Formula; Case; Functional; Remark; Result
Si dangling bond (backed by two N and one O) with added O near the interface of Si4O5N2 on Si(001); z = 4.1 Å into amorphous Si4O5N2, with z = 0 at interface 1; hybrid DFT (HSE06); "one site in one model; the passivant also bonds to other atoms; its rebonding leaves an atom further out short of a bond"; "net spin moment (charge state 0) 1 μB; length of the O atom's shortest bond, to Si (charge state 0) 1.646 Å; intrinsic atomic orbital (IAO) charge of the O atom (charge state 0) -0.92 e; largest Hirshfeld spin of one atom, on Si (charge state 0) 0.55 μB"
C vacancy with 2 N in place of 2 Si beside it near the interface of SiO2 on the polar faces of 4H-SiC; depth 3.8 Å in the 4H-SiC, SiO2 on Si-face (0001), interface 1; hybrid DFT (HSE06); one site in one model; net spin moment (charge state +2) 0.00 μB
Mg substituted for the threefold-coordinated Al of a dangling bond backed by three N, near the interface of Si3N4 with the polar faces of Al0.25Ga0.75N; 0.7 Å from interface 1 on the Al0.25Ga0.75N side, metal-face Al0.25Ga0.75N(0001) in contact with Si3N4; hybrid DFT (HSE06); one site in one model; "net spin moment (charge state 0) 0.00 μB; length of the Mg atom's shortest bond, to N (charge state 0) 1.993 Å; intrinsic atomic orbital (IAO) charge of the Mg atom (charge state 0) 1.62 e"
O vacancy with 2 N in place of 2 O beside it near the interface of monoclinic HfO2(001) on amorphous SiO2; 0.2 Å from interface 1, on the monoclinic HfO2 side; hybrid DFT (HSE06); "one site in one model; involves a charge at which two N have bonded as N2 or its anion; the defect moves or rebonds away from this site"; "net spin moment (charge state +5) 1 μB; largest Hirshfeld spin of one atom, on N (charge state +5) 0.42 μB"
Te on Se's site in free-standing monolayer WSSe (Janus 2H); -; hybrid DFT (HSE06); such sites, shapes and spins missed their lab check; "net spin moment (charge 0) 0.0 μB; distance from the Te atom to its nearest neighbour, W (charge 0) 2.70 Å; Bader charge of the Te atom (charge 0) -0.24 e"
interstitial N atom in the vicinity of the a-HfO2/a-In3GaZn2O8 interface; 0.6 Å into the amorphous In3GaZn2O8 from interface 2, bonded to 2 O at charge +3, bonded to 2 Hf + 1 In + 1 O at charge -1; hybrid DFT (HSE06); one site in one model; "net spin moment (charge state +3) 0.00 μB; length of the N atom's shortest bond, to O (charge state +3) 1.233 Å; intrinsic atomic orbital (IAO) charge of the N atom (charge state +3) 0.29 e"
H at an interstitial site near the interface between the MoS2 monolayer and its amorphous Al2O3 overlayer; 5.7 Å inside a-Al2O3 from interface 2, coordinated by 1 O (q = +1) or 2 Al (q = -1); HSE06+D3(BJ); one site in one model; "net spin moment (charge state 0) 1 μB; length of the H atom's shortest bond, to Al (charge state 0) 1.911 Å; intrinsic atomic orbital (IAO) charge of the H atom (charge state 0) 0.07 e; largest Hirshfeld spin of one atom, on H (charge state 0) 0.46 μB"
near-interface O interstitial in HfO2/Si(001); 0.9 Å into the amorphous HfO2 from interface 2, the lower (001) face of Si against HfO2, bonded to 1 Hf + 1 Si at charge 0, bonded to 1 Hf + 1 Si at charge -2; hybrid DFT (HSE06); one site in one model; "net spin moment (charge state -2) 0.00 μB; length of the O atom's shortest bond, to Si (charge state -2) 1.677 Å; intrinsic atomic orbital (IAO) charge of the O atom (charge state -2) -0.84 e"
regular As-As bond with added N near the interface of Al2O3 on As-terminated In0.5Ga0.5As(001); distance from interface 1 1.2 Å, within In0.5Ga0.5As, upper (001) face ending in As and adjoining Al2O3; hybrid DFT (HSE06); one site in one model; "net spin moment (charge state +1) 0.00 μB; length of the N atom's shortest bond, to Al (charge state +1) 1.826 Å; intrinsic atomic orbital (IAO) charge of the N atom (charge state +1) -0.96 e"
Ge vacancy near the SiO2/Ge(001) interface; d = 2.0 Å into Ge from interface 1, 4 bonded Ge neighbours; hybrid DFT (HSE06); one site in one model; "net spin moment (charge state -2) 0.00 μB; shortest distance across the vacancy, Ge-Ge (charge state -2) 2.91 Å"
single Si atom interacting with a perfect free-standing monolayer of 1H-WS2; in the landing configuration; RPBE-D3(0) on r²SCAN+rVV10 geometries; -; net spin moment 2 μB
near-interface N_O plus H in an a-Al2O3/a-In3GaZn2O8 stack; z = 2.4 Å into amorphous In3GaZn2O8, with z = 0 at interface 1; hybrid DFT (HSE06); "one site in one model; the passivant doesn't stay bonded at the defect; its depth differs with its charge"; "net spin moment (charge state +4) 2 μB; largest Hirshfeld spin of one atom, on N (charge state +4) 1.05 μB"
added Sn atom in hydrogenated amorphous silicon carbide with 42% H (SiC:H); net charge 0, mean of the cells; DFT (r2SCAN); the glass is a bond-switching model; "net spin moment (at the start of migration) 0.0 μB; distance from Sn to its nearest atom (at the start of migration) 1.88 Å; strain energy of the glass (at the start of migration) 4.29 eV"
an extra Rh atom in amorphous SiOₓ with x = 1.5; charge 0, mean over cells; DFT (r2SCAN); the glass is a bond-switching model; "net spin moment (at the start of migration) 1 μB; distance from Rh to its nearest atom (at the start of migration) 2.16 Å; strain energy of the glass (at the start of migration) 4.04 eV"
a Ga vacancy near the interface of pseudomorphic In0.5Ga0.5As on InP(001); 2.3 Å into the In0.5Ga0.5As from interface 1, at a site bonded to 4 As; hybrid DFT (HSE06); one site in one model; "net spin moment (charge state -2) 1 μB; shortest distance across the vacancy, As-As (charge state -2) 3.37 Å; largest Hirshfeld spin of one atom, on As (charge state -2) 0.25 μB"
N_Si–H complex near the SiO2/Si(001) interface (model 3); 7.3 angstroms inside the silicon from interface 1; hybrid DFT (HSE06); "one site in one model; the passivant doesn't stay bonded at the defect"; net spin moment (charge state 0) 0.00 μB
Al2O3/4H-SiC(0001) interface with one nearby C atom replaced by Si; z = 3.2 Å on the 4H-SiC side of interface 2 (C-face (000-1) 4H-SiC against Al2O3), bonded to 4 Si atoms; hybrid DFT (HSE06); one site in one model; "net spin moment (charge state +2) 0.00 μB; length of the Si atom's shortest bond, to Si (charge state +2) 2.193 Å; intrinsic atomic orbital (IAO) charge of the Si atom (charge state +2) -0.04 e"
V_Si near the SiO2/Si0.5Ge0.5(001) interface (Si0.5Ge0.5 pseudomorphic to Si); 4.9 Å from interface 1 on the Si0.5Ge0.5 side, at a site with 2 Ge and 2 Si nearest neighbours; hybrid DFT (HSE06); one site in one model; "net spin moment (charge state -1) 1 μB; shortest distance across the vacancy, Si-Ge (charge state -1) 2.83 Å; largest Hirshfeld spin of one atom, on Si (charge state -1) 0.30 μB"
near-interface H interstitial in HfO2/Ge(001); 5.3 Å from interface 2 into the Ge, lower (001) Ge face in contact with HfO2, 2×Ge bonds for Q = +1, 1×Ge bonds for Q = -1; hybrid DFT (HSE06); one site in one model; "net spin moment (charge state 0) 1 μB; length of the H atom's shortest bond, to Ge (charge state 0) 1.677 Å; intrinsic atomic orbital (IAO) charge of the H atom (charge state 0) -0.07 e; largest Hirshfeld spin of one atom, on Ge (charge state 0) 0.25 μB"
V_O defect in the vicinity of the interface between Al2O3 and the In-terminated (001) surface of InP; 5.8 Å into the amorphous Al2O3 from interface 1, the upper cation-terminated (001) face of InP against Al2O3, at a site bonded to 3 Al; hybrid DFT (HSE06); one site in one model; "net spin moment (charge state +1) 1 μB; shortest distance across the vacancy, Al-Al (charge state +1) 3.28 Å; largest Hirshfeld spin of one atom, on Al (charge state +1) 0.27 μB"
O vacancy near the interfaces of Al2O3 over SiO2 on Si(001); 0.9 Å into amorphous SiO2 from interface 4, the lower (001) face of Si against SiO2, site bonded to 2 Si; hybrid DFT (HSE06); one site in one model; "net spin moment (charge state 0) 0.00 μB; shortest distance across the vacancy, Si-Si (charge state 0) 2.46 Å"
interstitial H near the interface of SiO2 on relaxed Si0.75Ge0.25(001); 5.8 Å inside a-SiO2 from interface 2, coordinated by 1 O (q = +1) or 1 Si (q = -1); hybrid DFT (HSE06); "one site in one model; its depth differs with its charge"; "net spin moment (charge state -1) 0.00 μB; length of the H atom's shortest bond, to Si (charge state -1) 1.503 Å; intrinsic atomic orbital (IAO) charge of the H atom (charge state -1) -0.26 e"
C on O's site with added H near the interface of amorphous Al2O3 on amorphous InGaZnO4; 3.5 Å into the amorphous InGaZnO4 from interface 2; hybrid DFT (HSE06); one site in one model; net spin moment (charge state +1) 0.00 μB
V_O near the a-La2O3/a-HfO2 interface; 1.2 Å from interface 1 in a-La2O3, coordinated by 1 Hf and 3 La; hybrid DFT (HSE06); one site in one model; "net spin moment (charge state +2) 0.00 μB; shortest distance across the vacancy, La-La (charge state +2) 3.84 Å"
interstitial O near the interface of amorphous ZrO2 on amorphous Al2O3; 4.4 Å into the amorphous ZrO2 from interface 2, bonded to 2 O + 1 Zr at charge +2, bonded to 3 Zr at charge -2; hybrid DFT (HSE06); one site in one model; "net spin moment (charge state 0) 0.00 μB; length of the O atom's shortest bond, to O (charge state 0) 1.468 Å; intrinsic atomic orbital (IAO) charge of the O atom (charge state 0) -0.42 e"
O vacancy near the interfaces of HfO2 over SiO2 on Si(001); depth 3.6 Å into a-HfO2 from the second SiO2–HfO2 interface (interface 3), bonded to 3 Hf; hybrid DFT (HSE06); one site in one model; "net spin moment (charge state +1) 1 μB; shortest distance across the vacancy, Hf-Hf (charge state +1) 3.24 Å; largest Hirshfeld spin of one atom, on Hf (charge state +1) 0.43 μB"
one P atom on free-standing monolayer h-BN with a six-atom hole (one ring); where it lands; RPBE-D3(0) on r²SCAN+rVV10 geometries; -; net spin moment 1 μB